Q: What does DFT (r2SCAN) give for the hexagonal titanium vanadium carbide TiVC2(11-20) surface in P6_3/mmc (4.5 Å slab) (remark: doubtful: the cells may be in different spin or electronic states, so their differences needn't come from the stated change)?
A: The density of states within about 0.2 eV of the Fermi level is 0.488 states/eV per atom.

Task: estimate the DFT (r2SCAN) result for tetragonal Sc5Sb4Te in I4/m.
Answer: density of states within about 0.2 eV of the Fermi level 0.265 states/eV per atom

Q: What does HSE03 give for the tetragonal Ti-Ag compound Ti3Ag(100) surface in P4/nmm (5.7 Å slab) (remark: doubtful: the cells may differ in a second way, such as a distortion that only some of them made, so their differences needn't come from the stated change)?
A: The density of states within about 0.2 eV of the Fermi level is 0.810 states/eV per atom.

Task: estimate the DFT (PBEsol) result for the monoclinic tantalum tungsten carbide Ta4WC5(100) surface in C2/m (18.0 Å slab).
Answer: density of states within about 0.2 eV of the Fermi level 0.387 states/eV per atom

Q: What does DFT (r2SCAN) give for a (010) film of Hf3Ti2In (about 13 Å thick ({110} on the underlying tetragonal axes), with Al for the outermost Ti)?
A: The density of states within about 0.2 eV of the Fermi level is 1.126 states/eV per atom.

Task: estimate the v2-sregTM result for tetragonal Nb-Co-Al compound NbCo3Al2 in P4/mmm.
Answer: density of states within about 0.2 eV of the Fermi level 0.489 states/eV per atom

Task: estimate the SCAN+rVV10 result for a (001) film of TbScGe (about 8 Å thick, with Lu for the outermost Tb).
Answer: density of states within about 0.2 eV of the Fermi level 1.313 states/eV per atom

Q: What does hybrid DFT (HSE06) give for tetragonal tantalum vanadium silicide TaVSi in P4/nmm?
A: The density of states within about 0.2 eV of the Fermi level is 0.394 states/eV per atom.

Task: estimate the r2SCAN+SOC result for the (110) surface of La2IrPd in Fm-3m (7.6 Å film) (remark: doubtful).
Answer: density of states within about 0.2 eV of the Fermi level 0.591 states/eV per atom

Task: estimate the WC result for the (110) surface of WCo2Al in P4/mmm (9.6 Å film).
Answer: density of states within about 0.2 eV of the Fermi level 0.788 states/eV per atom

Q: What does SOGGA give for a slab model of the (11-20) surface of palladium selenide PdSe2 (around 8 angstroms thick, outermost palladium swapped out for tin)?
A: The density of states within about 0.2 eV of the Fermi level is 0.210 states/eV per atom.

Q: What does DFT (r2SCAN) give for the hexagonal calcium copper silicide CaCu2Si(10-10) surface in P6_3/mmc (3.5 Å slab) (remark: doubtful)?
A: The density of states within about 0.2 eV of the Fermi level is 0.350 states/eV per atom.

Q: What does hybrid DFT (HSE06) give for the monoclinic Ca-Mg-Au-Al compound CaMgAuAl(001) surface in C2/m (15.1 Å slab)?
A: The density of states within about 0.2 eV of the Fermi level is 0.339 states/eV per atom.

Q: What does DFT (r2SCAN) give for the tetragonal scandium palladium arsenide ScPd7As2(100) surface in I4/mmm (6.0 Å slab)?
A: The density of states within about 0.2 eV of the Fermi level is 0.469 states/eV per atom.

Q: What does DFT (PBEsol) give for the tetragonal Cr-Pt compound CrPt5(101) surface in P4/mmm (10.6 Å slab) (remark: doubtful)?
A: The density of states within about 0.2 eV of the Fermi level is 1.257 states/eV per atom.

Q: What does DFT (r2SCAN) give for a slab model of the (10-10) surface of Hf-Ag-Zn compound HfAgZn (≈13-Å-thick layer with the outermost Ag substituted by Au, indices in the ordered crystal's lattice basis)?
A: The density of states within about 0.2 eV of the Fermi level is 0.576 states/eV per atom.

Task: estimate the DFT (r2SCAN) result for the (110) surface of Sc2RuBi in P4/mmm (4.6 Å film).
Answer: density of states within about 0.2 eV of the Fermi level 0.732 states/eV per atom

Q: What does hybrid DFT (HSE06) give for the hexagonal Bi3Se3O(0001) surface in P6_3/m (12.1 Å slab)?
A: The density of states within about 0.2 eV of the Fermi level is 0.317 states/eV per atom.

Task: estimate the DFT (PBEsol) result for the (100) surface of NbPd7 in I4/mmm (9.8 Å film).
Answer: density of states within about 0.2 eV of the Fermi level 0.693 states/eV per atom

Task: estimate the mBEEF result for the monoclinic TiSiNbGe3(100) surface in C2 (4.3 Å slab).
Answer: density of states within about 0.2 eV of the Fermi level 0.315 states/eV per atom

Q: What does DFT (LDA) give for the trigonal tantalum niobium tungsten carbide Ta2NbWC2(11-20) surface in P3m1 (6.2 Å slab)?
A: The density of states within about 0.2 eV of the Fermi level is 0.798 states/eV per atom.

Q: What does DFT (PBEsol) give for the tetragonal Ti-Ag compound Ti2Ag(100) surface in I4/mmm (4.4 Å slab)?
A: The density of states within about 0.2 eV of the Fermi level is 1.805 states/eV per atom.

Q: What does DFT (LDA) give for the tetragonal Ni-Al compound NiAl2(100) surface in I4/mmm (6.0 Å slab) (remark: doubtful)?
A: The density of states within about 0.2 eV of the Fermi level is 0.602 states/eV per atom.

Task: estimate the DFT (PBEsol) result for the orthorhombic Ba-Au-Sn compound BaAuSn(100) surface in Imm2 (9.9 Å slab).
Answer: density of states within about 0.2 eV of the Fermi level 0.455 states/eV per atom